tungsten substituting for gallium near the interface of amorphous SiO2 on amorphous InGaZnO4, distance from interface 1 into the amorphous InGaZnO4: 6.1 Å
functional: HSE06
remark: one site in one model; one charge is only metastable; the glass itself may hold the carrier; includes a wider rearrangement of the stack; an unsure charge correction; this method missed its lab check
transition level above valence band of amorphous InGaZnO4 (+3/+2): 2.70 eV

oxygen vacancy (V_O) close to the interface between amorphous Al2O3 and amorphous InGaZnO4, distance from interface 1 into the amorphous InGaZnO4: 2.4 Å
functional: HISS
remark: one site in one model; one charge is only metastable; the glass itself may hold the carrier; a nearby site is lower; a lower state of another sort isn't counted; a lower structure may be missing; the same calculation in HSE06 missed its lab check
transition level above valence band of amorphous InGaZnO4 (+2/+1): 3.58 eV